Computed values

- monoclinic HfO$_2$ (space group P2$_1$/c, #14), Si-on-Hf substitution adjacent to a Ti-on-Hf substitution, charge -1, C1 symmetry, local vibrational mode: the 3rd highest of 3, mainly a stretch of O-Si: r2SCAN meta-GGA (remark: its lab check passed, but had no case like this; may lie within the host's longitudinal optical band) Δω$_{harm}$ (²⁸Si→³⁰Si at defect Si) -7.8 cm⁻¹, Δω$_{harm}$ (¹⁶O → ¹⁸O at an O site 1.66 Å from the defect Si) -25.9 cm⁻¹
- GaP, Ru-on-Ga substitution, charge state +1: r2SCAN meta-GGA P Bader charge averaged over 4 atoms located 2.3 Å from the center of the defect -0.57 e, Ga Bader charge averaged over 3 atoms located 3.8 Å from the center of the defect 0.78 e, Ga Bader charge averaged over 8 atoms located 3.9 Å from the center of the defect 0.78 e
- Rh at the Σ13 (431) symmetric tilt grain boundary about [$\bar{1}$11] in bcc Mo, one impurity atom per 1.01 nm²: RPBE (remark: the same calculation in r2SCAN missed its lab check) segregation energy at the most stable site, relative to a substitutional site in bulk Mo (negative = favorable segregation) -0.92 eV
- HfSiO$_4$ (space group I4$_1$/amd, #141), Bi-on-Hf substitution, charge 0, spin 1/2, about D2d symmetry, nucleus: Hf with 8 O at 2.09 to 2.26 Å, 6.6 Å from the atom with the most spin, mean of 4 alike: HSE06 hybrid DFT (remark: the isotropic part lacks core polarization) smallest-magnitude principal value of the ¹⁷⁷Hf hyperfine tensor 3.16 MHz, ¹⁷⁷Hf HFC principal value A$_{ii}$ (second largest in magnitude) 3.18 MHz, largest-magnitude principal value of the ¹⁷⁷Hf hyperfine tensor 4.15 MHz
- surface reaction Ru(acac)2(CO)$_2$* -> Ru(acac)(CO)$_2$* + acac* on the (10$\bar{1}$5) surface of Ru precovered with 8.9 H per nm², 1.69 nm² cell, acac: acetylacetonate: rev-vdW-DF2 (remark: this method missed its lab check on clean surfaces' barriers; the barrier may be too high, as the path starts above the reactants' lowest state; any barrier to entering the layer is left out; DFT didn't follow the whole path) TS energy vs. gas-phase reactant -1.99 eV
- amorphous In-Ga-Zn-O (In:Ga:Zn = 3:1:2), Zn atom (bonded to 4 O; 3.59 Å from the defect) at interstitial H (charge -1; as a hydroxyl; nearest metals Ga at 2.6 Å, In at 2.7 Å, In at 2.7 Å, Zn at 2.8 Å and Zn at 2.8 Å): r2SCAN meta-GGA (remark: not checked against measurements; a learned potential made the glass; metals trap two of the electrons, and in HSE06 such forms are almost never as stable as charge +1; includes a lasting rearrangement of the glass; without the cell's charged background, about 0.2 eV higher per unit of positive charge; with the core hole its sign may differ) Zn 1s XPS binding energy shift (initial-state approximation) referenced to the mean of all Zn sites in the defect-free film -0.33 eV, initial-state zinc 1s core-electron binding energy minus that of the same atom without the defect 0.02 eV
- reaction Ti(cyclo[CCHCHCHCHCH])(C6H6)* → Ti(C6H6)* + cyclo[CCHCHCHCHCH]* on Si/Ti-terminated C54-TiSi2(131) (axes a < b < c): harmonic transition-state theory on r2SCAN+rVV10//rev-vdW-DF2 (remark: the same calculation in rev-vdW-DF2 missed its lab check on barriers) log10 of the forward rate constant in s⁻¹ at 200 °C 4.0, log10 of the forward rate constant in s⁻¹ at 300 °C 5.5, log10 of the forward rate constant in s⁻¹ at 400 °C 6.6, log10 of the reverse reaction rate per site in s⁻¹ at unit coverages and 300 °C 3.7
- F-covered Si(111) at 1.3 F atoms/nm², starting from the clean (2×2) reconstruction with adatoms and rest atoms, lateral cell area of 1.53 nm²: r2SCAN+rVV10 (remark: this method missed its lab check on level shifts) ΔV$_{vac}$ relative to the unmodified surface, referenced to the bulk-like potential in the slab interior 0.23 eV
- amorphous In-Ga-Zn-O (In:Ga:Zn = 4:1:1), Ga atom (bonded to 4 O; 3.28 Å from the defect) at interstitial H (charge -1; as a hydroxyl; nearest metals In at 2.6 Å, In at 2.7 Å, In at 2.8 Å, Zn at 3.2 Å and In at 3.2 Å): LAK on r2SCAN geometries (remark: such values missed their lab check; a learned potential made the glass; it may ionize in a larger cell; metals trap two of the electrons, and in HSE06 such forms are almost never as stable as charge +1) ⁷¹Ga quadrupolar coupling constant C_Q -14.5 MHz
- the reaction CO* → C* + O* on Si-terminated tetragonal WSi2(112) precovered with 9.6 CO per nm², 1.24 nm² cell: harmonic transition-state theory on rev-vdW-DF2 (remark: this method missed its lab check on clean surfaces' barriers; the surface itself rearranges; an adsorbed state may be short-lived; the layer has a lower arrangement that the search missed; the search may have missed a lower arrangement of the layer; may include a further rebuilding of the surface; the layer is metastable) log10 of the forward rate constant in s⁻¹ at 200 °C 2.2, log10 of the forward rate constant in s⁻¹ at 300 °C 3.9, log10 of the forward rate constant in s⁻¹ at 400 °C 5.1
- amorphous oxide of In and Zn in the atomic ratio 1:1, O atom (of those within 4 Å) whose 1s level changes most at an O vacancy (charge 0): LAK ΔSCF on r2SCAN geometries (remark: not checked against measurements; a learned potential made the glass; some sites may ionize in a larger cell; some sites aren't minima in HSE06; some sites include a lasting rearrangement of the glass) O 1s core-level shift (CLS) averaged over 25 sites and referenced to the mean O binding energy in the defect-free film -0.05 eV, XPS binding-energy shift of O 1s from the oxygen average in the defect-free film (lowest value among 25 sites) -0.52 eV, O 1s BE shift vs. the defect-free film's O mean (highest of 25 sites) 0.67 eV, 1σ of the O 1s CLS (N = 25 sites) 0.29 eV, O 1s XPS binding energy shift from the oxygen average of the defect-free film, mean of the 10 sites coordinated to 2 In and 2 Zn -0.04 eV, O 1s XPS binding energy shift from the oxygen average of the defect-free film, mean of the 3 sites coordinated to 3 In and 1 Zn 0.04 eV
- amorphous SiO2 on amorphous InGaZnO4 (model 2), O atom (bonded to 2 Si at 1.60 to 1.62 Å with an angle of 131°; 2.3 Å from the defect's centre; 3.8 Å into the amorphous SiO2 from the interface) at an O vacancy with added 2 F (charge 0; 5.3 Å into the amorphous SiO2 from the interface) in a stack: r2SCAN ΔSCF on HSE06 geometries (remark: atoms' shifts narrowly missed their lab check; one small model of the interface; includes this model's interface dipole) O 1s core-electron binding energy shift (ΔCEBE), zeroed at the interior average of the amorphous InGaZnO$_4$ film without the defect 2.15 eV
- Si$_2$H$_6$* → SiH$_3$SiH$_2$* + H* step on a CoSi(100) slab with Co/Si termination and 2.6 acac per nm² already adsorbed, 1.56 nm² cell, acac: acetylacetonate: harmonic transition-state theory on r2SCAN+rVV10//rev-vdW-DF2 (remark: the same calculation in rev-vdW-DF2 missed its lab check on clean surfaces' barriers; the slab's lower magnetic state isn't used) log10 of the reverse reaction rate per site in s⁻¹ at unit coverages and 300 °C 7.3, log10 of the reactive sticking coefficient at 300 °C, neglecting site blocking by the layer -0.1
- BP (F-43m) with 6.25% of the P atoms replaced by Se (2.7×10²¹ cm⁻³), regularly spaced neutral dopants, constrained to the pristine r2SCAN cell, no SO coupling: HSE06 on r2SCAN geometries (remark: this method missed its lab check) Drude effective mass of the dopant-free host with as many conduction electrons, modelled with rigid bands 0.433 m_0, unscreened plasma energy of the undoped host in the rigid-band approximation at the same electron concentration 2.92 eV
- Si–C bond cleavage in the SiC or SiCO cluster model SiF$_3$-CH$_2$CH$_2$SiH$_3$ by OH⁻ in aqueous solution, microsolvated by 3 extra waters, 1 mol/L etchant, associative route: r2SCAN-D4/SMD//B3LYP-D4 (remark: this method missed its lab check) Gibbs free energy barrier at 25 °C (largest rise from the reactants or any preceding minimum) 125.0 kJ/mol, log10 of the pseudo-first-order Eyring rate constant per bond in s⁻¹ at 25 °C and 1 mol/L etchant -9.1
- transition state of the gas-phase abstraction Cu(P(CH3)3)(acac) + CH3 → Cu(CH3C(O)CHC(CH2)O)(P(CH3)3) + CH4, doublet path; acac: acetylacetonate: ωB97X-D3(BJ) interatomic distance R(C-H) of the cleaving bond 1.29 Å, Mayer bond index of the breaking C···H bond 0.57, length of the forming C–H bond 1.41 Å, C–H Mayer bond order (forming bond) 0.49
- IrCl(CO)3 adsorbed on Si-terminated IrSi(011) (axes b < a < c) precovered with 3.8 N(CH3)2 per nm², simulation cell of 1.57 nm² in the surface plane: RPBE//rev-vdW-DF2 (remark: the same calculation in rev-vdW-DF2 missed its lab check on clean surfaces; it may split as it lands; an adsorbed state may be short-lived; it binds differently on the clean surface) adsorption energy difference from the bare surface (positive if weaker) 2.02 eV
- amorphous oxide of Ga and Zn in the atomic ratio 1:5, Ga atom (neighbours O at 1.84, 1.85 and 1.86 Å; H at 1.62 Å; nearest metal Zn at 3.02 Å; 1.62 Å from the defect) at an O vacancy holding two H (charge +2; as one H on metal and a hydroxyl; the missing O was bonded to 2 Ga and 1 Zn; nearest metals Ga at 1.7 Å, Zn at 2.0 Å, Ga at 2.9 Å, Zn at 3.0 Å and Ga at 3.3 Å): r2SCAN ΔSCF (remark: not checked against measurements; a learned potential made the glass; without the cell's charged background, about 0.2 eV higher per unit of positive charge) Ga 2p binding energy relative to the average for gallium in the defect-free film 0.45 eV
- clean (010) facet of β-Ga$_2$O$_3$, reaction Ga(acac)* + Hacac(g) → Ga(acac)2* + H* (on O) at a top Ga atom (originally bonded to 3 O), lateral cell area of 1.37 nm²: ωB97M-V//r2SCAN+rVV10 (remark: not checked against measurements; a state may be metastable; crowded by its periodic images; the surface is metastable, as it has a lower form) reaction energy for uptake of the ligand -2.42 eV
- HfZrO$_4$ (space group Cmmm, #65), interstitial As: HSE06 hybrid DFT (remark: a lower state may be missing; a charge may not be stable; the carriers may be the host's own; the host's gap may be too narrow; this method missed its lab check) (-4/-5) transition level below the conduction band 0.33 eV
- the aqueous oxidation of the Si-Si bond of SiF3-SiH3 (a cluster model of silicon) by peracetic acid with HF, 3 further explicit waters, etchant at 1 mol/L, its parts already together, multistep oxidation: ωB97M-V/C-PCM//B3LYP-D4 (remark: this method missed its lab check) Gibbs free energy barrier at 25 °C (largest rise from the reactants or any preceding minimum) 60.1 kJ/mol, log10 of the Eyring rate constant per bond (s⁻¹) at 25 °C and 1 M preassociated etchant 2.3
- TiAl$_3$ (space group I4/mmm, #139), interstitial S, P_S$_2$ = 1 bar, solid solution only, compounds not considered: r2SCAN meta-GGA (remark: not checked against measurements) log₁₀ c$_{eq}$ (dissolved S atoms per host atom, T = 100 °C) -24.9, log₁₀ c$_{eq}$ (dissolved S atoms per host atom, T = 400 °C) -16.2, log₁₀ c$_{eq}$ (dissolved S atoms per host atom, T = 800 °C) -12.1
- bond-breaking step Ir(CH$_2$CHCH$_2$)$_3$* → Ir(CH$_2$CHCH$_2$)$_2$(CH$_2$CCH$_2$)* + hydrogen adatom on iridium (111) with a preadsorbed NH density of 3.7 nm⁻², simulation cell of 1.61 nm² in the surface plane: RPBE//rev-vdW-DF2 (remark: counts from the reactant's rearranged layer; the top may be too high, as its layer is in a higher form than the reactant's; the search may have missed a lower arrangement of the layer; the barrier may be too low, as DFT didn't follow the whole path; any barrier to entering the layer is left out) TS energy vs. gas-phase reactant 1.57 eV
- bixbyite In$_2$O$_3$ (space group Ia$\bar{3}$, #206), Sr-on-In substitution, Wyckoff 8a site, 6-fold coordinated by O, mean neighbour distance 2.18 Å: r2SCAN meta-GGA nearest-neighbor Sr-O distance (charge state +1) 2.39 Å, off-center distance of the Sr dopant, charge state +1 0.01 Å, nearest-neighbor Sr-O distance (charge state 0) 2.39 Å, off-center distance of the Sr dopant, charge state 0 0.04 Å, nearest-neighbor Sr-O distance (charge state -1) 2.42 Å, off-center distance of the Sr dopant, charge state -1 0.00 Å
- reaction Ni(iPr-dad)2* → Ni(iPr-dad)* + iPr-dad* on Ni/Si-terminated NiSi(111) precovered with 3.9 Cl per nm², 1.54 nm² cell, iPr-dad: 1,4-diisopropyl-1,4-diazabutadiene: harmonic transition-state theory on RPBE//rev-vdW-DF2 (remark: the search may have missed a lower arrangement of the layer; may be too fast, as any rise to the separated fragments isn't counted) log10 of the reactive sticking coefficient at 300 °C, neglecting site blocking by the layer -22.7
- amorphous SiO$_2$ carrying 2.1 O-bound trimethylsilyl groups and 2.1 OH on each square nanometer, etch step (*O)3Si(OH) + HF(g) + NH3(g) → (*O)2SiF(OH) + *OH + NH3(g) (HF breaking the Si-O back bond, with NH3 as the proton's relay), initial d(Si-O) = 1.60, 1.61, 1.62, 1.65 Å at the reacting Si, 1.61 Å bond broken, cell area 1.45 nm²: r2SCAN+rVV10 (remark: this method missed its lab check on barriers; a lower path may exist; one patch of a glass that a learned potential made; one site of one small amorphous model) ΔE$_{TS}$ vs. isolated reactants 0.08 eV, E$_a$,rev (from an intermediate) 0.16 eV
- amorphous InGaZnO4 with 6.9 OH per nm², surface O atom (bonded to Ga, and to Ti of the adsorbate; 0.4 Å below the adsorbate-free surface's top heavy atom) beside the adsorbed product of the step O-TiCl3* + H2O → O-TiCl2(OH)* + HCl (earlier: TiCl4 binds at O-H and loses Cl as HCl), coverage 0.86 per nm²: r2SCAN ΔSCF on r2SCAN+rVV10 geometries (remark: its lab check passed, but had no case like this; one small patch, and a learned potential made the glass; the surface is metastable, as it has a lower form; the product may have lower forms) binding energy E$_b$ of the oxygen 1s level with respect to the vacuum level of the surface without adsorbates (calibrated to one measured line) 535.74 eV, ΔBE(O 1s) vs. the substrate peak 1.19 eV, O 1s initial-state shift vs. the substrate line 0.93 eV, final-state term of ΔE$_B$(O 1s) relative to the substrate peak 0.26 eV
- interstitial H near the a-Y$_2$O$_3$/a-SiO$_2$ interface, 5.6 Å deep in a-Y$_2$O$_3$ from interface 2, 1 O + 1 Y bonded in charge state +1, 4 Y bonded in charge state -2: HSE06 hybrid DFT (remark: one site in one model; a metastable level; the H stays a proton, with its electrons on the stack's own atoms; this method missed its lab check) (+1/0) charge transition level above the a-Y$_2$O$_3$ VBM 3.86 eV, energy from the +1/0 transition level up to the amorphous Y$_2$O$_3$ CBM 1.30 eV, (+1/0) charge transition level above the a-SiO$_2$ VBM 5.53 eV, energy from the +1/0 transition level up to the amorphous SiO$_2$ CBM 1.95 eV
- 3C-SiC (space group F$\bar{4}$3m, #216), Er-on-Si substitution, charge state -1: PBEsol (partly with r2SCAN force constants) + T-matrix (remark: not checked against measurements; the defect's scattering is probably a little low; a charged defect's resonance can depend on the cell's size; from a small supercell, whose images affect the defect strongly) frequency of the lowest phonon-scattering resonance, sharp or broad, determined from scattering phase shifts 3.2 THz
- polar orthorhombic (Pca21) ZrO$_2$ with Be on 3.12% of the cation sites and compensating vacancies on 1.56% of the O sites, biaxially strained (-2%) (001) film, single Zr$_{31}$BeO$_{63}$ SQS, coherent polarization reversal through the tetragonal structure: r2SCAN+rVV10 (remark: this method missed its lab check; the path passes a structure below both polar states; real films switch at far lower fields) intrinsic coercive field from the maximum slope of the switching path, forward 8.7 MV/cm, intrinsic E$_c$ from the steepest slope of the path (backward) 11.3 MV/cm
- bare (111)-oriented copper surface, I atom (bonded to 3 Cu of the surface; one of 3 alike) of reacted SbI3 (split into Sb (on Cu) and 3 × I (on Cu)), adsorbed at an areal density of 1.14/nm²: RPBE ΔSCF on r2SCAN+rVV10 geometries (remark: its lab check passed, but had no case like this; other products may be lower) I 3d5/2 binding energy (referenced to the Fermi level, calibrated to one measured line) 619.43 eV
- gaseous Ge(CH2tBu)Cl3, name: trichloro(neopentyl)germane: binary-encounter-Bethe (BEB) theory on G0W0 levels//ωB97X-D3(BJ) (remark: this method missed its lab check) σ$_{max}$ (total electron-impact ionization) 27.3 Å²